Crystal, Space group, Functional, Lowest optical-branch frequency at the BZ center (negative for an imaginary mode) [cm⁻¹]
cubic GaPdLi2, No. 216, SevenNet-l3i5 (machine-learned potential), 118.5